Fe3CoB4 (space group #6), -1% uniaxial strain along [001] by DFT (r2SCAN) -> theoretical band-gap energy 0.00 eV